Calculated properties

Q: What does HSE06 hybrid DFT give for Mg on Zn's site next to W on In's site in InGaZnO4 (space group P2/m) (Ga and Zn ordered in rows, charge +1, spin 1, on the In site with 6 O at a mean 2.19 Å, about C1 symmetry, nucleus: W with 6 O at 2.02 to 2.12 Å, part of the defect and with the most spin) (remark: transition-metal guests' couplings missed their lab check; sensitive to the k-mesh; much of the isotropic part may be the PAW potential's error; the PAW potential made test molecules' isotropic parts too large; rough, as it's sensitive to the k-mesh; the orbital term is left out, and may be large; the isotropic part lacks core polarization; in a test radical the isotropic part was over 25% off the all-electron value)?
A: The ¹⁸³W Fermi contact coupling a_iso is -112 MHz.

Task: estimate the HSE06 hybrid DFT result for interstitial Cl in Al2SbAs (space group P-4m2) (an ordered alloy) (remark: a lower state may be missing; spin-orbit coupling matters here, and is left out; this method missed its lab check).
Answer: (+1/-1) charge transition level above the VBM 0.54 eV and (+1/-1) charge transition level below the CBM 0.80 eV

Q: What does r2SCAN meta-GGA give for a Zr_Al center in alpha-Al2O3 (total magnetic moment 1 μB for q = 0 and 2 μB for q = -1) (remark: such energies were too low in their lab check)?
A: The vertical photoionization energy for electron emission from charge state -1 is 1.72 eV and the Eem for hole capture at q = -1 (vertical, if radiative) is 5.43 eV.

Q: What does HSE06 on r2SCAN geometries give for an O atom (bonded to 3 In and 1 Zn at 2.08 to 2.19 Å) in amorphous In-Zn mixed oxide with a molar In-to-Zn ratio of 2:1 (quenched sample no. 5, free of defects) (remark: such values missed their lab check; a learned potential made the glass)?
A: The nuclear quadrupole coupling constant C_Q of ¹⁷O is -3.68 MHz.

Q: What does HSE06 hybrid DFT give for Ti on Hf's site next to Zr on Hf's site in monoclinic HfO2 (space group P21/c) (charge -1, spin 1/2, about C1 symmetry, nucleus: O with 1 Ti at 2.03 Å, 1 Zr at 2.03 Å and 1 Hf at 2.09 Å, 2.03 Å from the atom with the most spin)?
A: The l = 1 component of the spin population in the atom's PAW sphere is -0.002 electrons.

Q: What does HSE06 ΔSCF on r2SCAN geometries give for a Be_Ga-S_O pair in monoclinic Ga2O3 (charge +3, on the O site with 4 Ga at 1.87 to 2.07 Å and the Ga site with 6 O at 1.94 to 2.07 Å, atom: S with 2 O at 1.58 to 1.59 Å, 1 Be at 2.12 Å and 1 Ga at 2.48 Å, part of the defect) (remark: such values missed their lab check, which had only other elements)?
A: The S 2p binding energy minus that of sulfur substituting for oxygen in charge state 0 is 5.83 eV.

Task: estimate the HSE06 on r2SCAN geometries result for an In atom (with a share of the trapped electrons; neighbours O at 2.13, 2.20, 2.29 and 2.32 Å; nearest metal Ga at 2.86 Å; 1.69 Å from the defect) at an O vacancy (charge 0; the missing O was bonded to 1 In and 2 Ga; nearest metals Ga at 1.4 Å, In at 1.7 Å, Ga at 2.6 Å, Ga at 3.5 Å and Ga at 3.5 Å) in amorphous In-Ga mixed oxide with a molar In-to-Ga ratio of 1:5 (remark: such values missed their lab check, which had only other elements; a learned potential made the glass; includes a lasting rearrangement of the glass).
Answer: ¹¹⁵In quadrupolar coupling constant C_Q 396 MHz and electric-field-gradient (EFG) asymmetry η 0.19

Task: estimate the HSE06 on r2SCAN geometries result for an In atom (bonded to 5 O and 1 H; to 6 O without the defect; 2.01 Å from the defect) at an O vacancy holding one H (charge -1; as H on metal; the missing O was bonded to 4 In; nearest metals In at 2.0 Å, In at 2.3 Å, In at 2.3 Å, In at 2.3 Å and In at 3.6 Å) in amorphous In-Ga oxide (In:Ga = 3:1) (remark: such values missed their lab check, which had only other elements; a learned potential made the glass; it may ionize in a larger cell; metals trap two of the electrons, and in HSE06 such forms are almost never as stable as charge +1).
Answer: ¹¹⁵In quadrupolar coupling constant C_Q -137 MHz

Q: What does PBEsol on r2SCAN geometries give for iridium diffusion via vacancies in ScAl (space group Pm-3m) (substitutional on the Al site, paired with V_Al) (remark: the same calculation in r2SCAN missed its lab check; the whole cell distorts, so it may depend on the cell's size; an upper bound)?
A: The Ea for diffusion at constant cv is 2.44 eV.

Q: What does DFT (PBEsol) give for the Zn_3 cluster supported on bare rutile TiO2(110) (not reacted with the substrate) (remark: the same calculation in r2SCAN+rVV10 missed its lab check; depends on the slab's thickness; the flat form isn't level)?
A: The E(heaped or upright) − E(flat-lying) is 1.41 eV.

Q: What does DFT-LDA give for zinc-blende-type GaN alloyed with Li and Hf at cation fractions of 4.17% and 8.33%, respectively (fully relaxed, single Ga42Hf4Li2N48 SQS) (remark: not checked against measurements)?
A: The unit-cell edge length a is 4.496 Å.

Q: What does PBE0-D3(BJ) on r2SCAN+rVV10 geometries give for the reaction Te-O + HF → Te-F + H-O of one molecule with one Te-O bond in amorphous TeO2 (at one 1.84 Å bond picked for a low transition state and for a low product, with the attacked Te bonded to 3 O, and the leaving O to 1 Te) (remark: a learned potential made the glass)?
A: The calculated supercell bandgap at the Γ point prior to insertion of the molecule is 4.68 eV.